Simulation summary

1. bare (101̄0) β-Si₃N₄, surface Si atom (bonded to 3 N, and to Br of the adsorbate; 0.4 Å above the adsorbate-free surface's top heavy atom) beside reacted HBr (split into Br (on Si) and H (on N)), 0.76 nm⁻² coverage: r²SCAN ΔSCF on r²SCAN+rVV10 geometries (remark: its lab check passed, but had no case like this; other products may be lower) Si 2p3/2 core-level binding energy (CLBE, from the surface's pre-adsorption vacuum level, aligned to one measured peak) 108.01 eV, binding energy offset of the silicon 2p3/2 photoemission peak from the substrate's own peak 0.62 eV, initial-state contribution to the Si 2p3/2 core-level shift relative to the substrate peak 0.59 eV, Si 2p3/2 core-level shift from the substrate line (final-state part only) 0.03 eV
2. amorphous SiO₂ with surface densities of 2.1 OSi(CH3)3 and 2.1 OH per nm², surface Si atom (bonded to O and 2 C, and to O of the adsorbate; 1.5 Å below the adsorbate-free surface's top heavy atom) beside reacted acetone (turned into C4H9O (with CH3 from the slab, on Si)), 0.69 nm⁻² coverage: r²SCAN ΔSCF on r²SCAN+rVV10 geometries (remark: its lab check passed, but had no case like this; one small patch, and a learned potential made the glass; the surface is metastable, as it has a lower form; other products may be lower) Si 2p3/2 core-level binding energy (CLBE, from the surface's pre-adsorption vacuum level, aligned to one measured peak) 106.18 eV, binding energy offset of the silicon 2p3/2 photoemission peak from the substrate's own peak -2.20 eV, initial-state contribution to the Si 2p3/2 core-level shift relative to the substrate peak -1.96 eV, Si 2p3/2 core-level shift from the substrate line (final-state part only) -0.24 eV
3. OH/H-terminated Si(100)-(2×1) (one of each per dimer, all OH on the same side of the dimer row), surface Si atom (bonded to O and 2 Si, and to F of the adsorbate; 0.7 Å below the adsorbate-free surface's top heavy atom) beside reacted SF4 (split into F2S (with no bond to the surface) and 2 × F (on Si)), 0.85 nm⁻² coverage: HSE06 ΔSCF on r²SCAN+rVV10 geometries (remark: its lab check passed, but had no case like this; the surface is metastable, as it has a lower form; other products may be lower) Si 2p3/2 core-level binding energy (CLBE, from the surface's pre-adsorption vacuum level, aligned to one measured peak) 105.71 eV, binding energy offset of the silicon 2p3/2 photoemission peak from the substrate's own peak 2.02 eV
4. clean (001)-oriented monoclinic HfO₂ surface, Si atom (in C3H9Si; bonded to 3 C, and to O of the surface) of reacted SiMe3(NHSiMe3) (split into C3H10NSi (on Hf) and C3H9Si (on O)), 0.95 nm⁻² coverage: PBEsol ΔSCF on r²SCAN+rVV10 geometries (remark: its lab check passed, but had no case like this; the surface is metastable, as it has a lower form; other products may be lower) Si 2p3/2 core-level binding energy (CLBE, from the surface's pre-adsorption vacuum level, aligned to one measured peak) 106.35 eV
5. bare CoSi2(111), ending in a Si-Co-Si trilayer, surface Si atom (bonded to 3 Co and 3 Si, and to I of the adsorbate; 0.1 Å below the adsorbate-free surface's top heavy atom; one of 2 alike) beside reacted SiI4 (split into I2Si (on Co and Si) and 2 × I (on Co and Si)), coverage 0.91 per nm²: RPBE ΔSCF on r²SCAN+rVV10 geometries (remark: its lab check passed, but had no case like this; other products may be lower) Si 2p3/2 core-level binding energy relative to E_F (calibrated against one experimental peak) 99.42 eV, binding energy offset of the silicon 2p3/2 photoemission peak from the substrate's own peak -0.07 eV
6. Si0.5Ge0.5(100)-(2×1), with one Cl on each dimer atom, surface Si atom (bonded to Cl and 2 Si, and to C of the adsorbate; 2.0 Å below the adsorbate-free surface's top heavy atom) beside reacted C2H4 (inserted into a surface Ge-Si bond), coverage 0.82 per nm²: r²SCAN ΔSCF on r²SCAN+rVV10 geometries (remark: one random arrangement of the alloy; other products may be lower) Si 2p3/2 core-level binding energy (CLBE, from the surface's pre-adsorption vacuum level, aligned to one measured peak) 106.07 eV, binding energy offset of the silicon 2p3/2 photoemission peak from the substrate's own peak 0.76 eV, initial-state contribution to the Si 2p3/2 core-level shift relative to the substrate peak 0.24 eV, Si 2p3/2 core-level shift from the substrate line (final-state part only) 0.52 eV